First-principles data

Sc₃CoAl₄ (space group Im3̄m) | MS-B86bl (remark: doubtful: the cell and its end members may not have kept one structure) | energy of mixing ΔE_mix (reference states: ScAl and CoAl, both in space group Pm3̄m) 253.9 meV per atom
ScCoAl₂ (space group P4/mmm) | DFT (LDA) (remark: doubtful: the cell and its end members may not have kept one structure) | energy of mixing ΔE_mix (reference states: ScAl and CoAl, both in space group Pm3̄m) 209.1 meV per atom